hexagonal Li2O2 (P63/mmc) was studied in HSE06, on the structure from r2SCAN, where its ε∞ (HSE06) equals 2.74.

Cu2MgTiO4 (P2/m) was studied in HSE06, on the structure from r2SCAN+U, where its ε∞ (HSE06) equals 5.41.

Within HSE06, on the structure from r2SCAN+rVV10, 3R-MoSe2 (R3m) is found to have an ε∞ (HSE06) of 12.64. Experiment gives MoSe2 (2H, P63/mmc) an electronic permittivity of 17.1 (in the basal plane, infrared reflectivity).

Within HSE06, on the structure from r2SCAN, GdIr3O6 (C2/m) is found to have an ε∞ (HSE06) of 5.38.